An O atom (bonded to 2 In and 1 Ga; 3.77 Å from the defect) at an O vacancy holding one H (charge -1; as H on metal; the missing O was bonded to 2 Ga and 1 Zn; nearest metals Zn at 1.6 Å, Ga at 1.8 Å, Ga at 1.9 Å, Zn at 3.2 Å and In at 3.3 Å) in amorphous InGaZnO4 was studied in r2SCAN (remark: such values missed their lab check; a learned potential made the glass; it may ionize in a larger cell; metals trap two of the electrons, and in HSE06 such forms are almost never as stable as charge +1), where its quadrupole coupling C_Q of ¹⁷O equals 5.06 MHz and its field-gradient asymmetry η equals 0.46.